Calculations on the reaction MoF6 → MoF5* + F* on TiN(111), with a full layer of NH in the places of the next N (0.93 nm² cell) with r²SCAN+rVV10 (remark: a structure isn't fully relaxed) yield a lower bound on the transition state's imaginary frequency of 37 cm-1 and a zero-point correction to the transition-state energy (relative to the separated reactants) of 0.05 eV.
With transition-state theory on rev-vdW-DF2//r²SCAN+rVV10, we obtain for the reaction RuCpEt(CO)2 → Ru(C5H5)Et(CO)* + CO (RuCpEt(CO)2 = dicarbonyl(cyclopentadienyl)(ethyl)ruthenium) at a full inhibitor layer of bis(dimethylamino)dimethylsilane (bound by SiMe2(NMe2)2 + H* → SiC4H12N* + C2H7N; 2.1 per nm²) on amorphous SiO2 with 4.1 OH/nm² (1.45 nm² cell, gas at 10 Pa) (remark: not checked against measurements; from a constrained structure, not a true saddle; one patch of a glass that a learned potential made; the slab has a lower form; with estimated vibrations) a log10 of the net rate per site in s⁻¹, ignoring competing reactions (150 °C) of -28.3, a log10 of the net rate per site in s⁻¹, ignoring competing reactions (250 °C) of -23.1 and a log10 of the net rate per site in s⁻¹, ignoring competing reactions (350 °C) of -19.5.